DFT results

AM05 gives Mg₃Sc₂Rh in P4/mmm (remark: doubtful) a density of states within about 0.2 eV of the Fermi energy of 0.532 states/eV per atom.
MACE-MPA-0 (machine-learned potential) predicts that BaFeRhP₂ in I4̄m2 has a lowest zone-center optical phonon frequency (negative if imaginary) of 82.29 cm-1.
PBEsol gives stannite Cu2CdSnS4 in I-42m (+3.6% uniaxial strain along [100]) (remark: without LO-TO splitting) a maximum zone-center phonon frequency (no LO-TO splitting) of 335 cm-1.
DSH gives Ga₂Al₃As₃Sb₂ in Imm2 (biaxial ε∥ = -1.5%, (001) plane) a calculated bandgap energy of 1.5 eV.
PET-MAD-S 1.6 (machine-learned potential) gives Ga2Al3P5 in I-4m2 (on the lattice of Ga2Al3As5) (remark: without LO-TO splitting) a maximum zone-center phonon frequency (no LO-TO splitting) of 438 cm-1.
r²SCAN gives InGa₄As₂Sb₃ in R3m (-0.75% uniaxial strain parallel to [0001]) a lowest zone-center optical phonon frequency (negative if imaginary) of 34.02 cm-1.
r²SCAN predicts that ZnIn₂SnN₄ in I4̄ has a unit cell dimension a of 4.886 angstrom, a lattice parameter c of 9.728 angstrom, a density ρ of 6.718 g cm⁻³, a nearest-neighbor distance averaged over all atoms of 2.086 angstrom, a shortest center-to-vertex distance in the Zn coordination polyhedron of 2.058 angstrom and a longest Zn–neighbour distance in the first coordination sphere of 2.058 angstrom.
r²SCAN predicts that Be₂CdZnSe₂S₂ in C2 has an electron effective mass of 0.23 m_0.
PBEsol gives SnSiO3 in R-3 a hole effective mass (harmonic mean over directions) of 0.448 m_0, a shear modulus (VRH average) of 39.63 GPa, an isotropic Young's modulus in the Voigt–Reuss–Hill (VRH) scheme of 93.74 GPa, a C11 of 247.7 GPa and a C12 of 69.86 GPa.
PBEsol gives SrCeHg₂ in P4/mmm a density of states within about 0.4 eV of the Fermi energy of 2.699 states/eV per atom, a spin polarization near the Fermi level of 58.18 % and a largest single-site spin moment (m_max) of 0.848 Bohr magnetons.
PET-OMat-S (machine-learned potential) gives ZnIn₄As₄S in R3m a shear modulus (VRH average) of 24.79 GPa, an isotropic Young's modulus in the Voigt–Reuss–Hill (VRH) scheme of 63.68 GPa, a C11 of 85.41 GPa, a C12 of 33.65 GPa, a C13 of 26.74 GPa and a C33 of 97.87 GPa.
PET-OMAD-S (machine-learned potential) predicts that Ca₂SnTe₃ in Immm (remark: without LO-TO splitting) has a maximum zone-center phonon frequency (no LO-TO splitting) of 182 cm-1.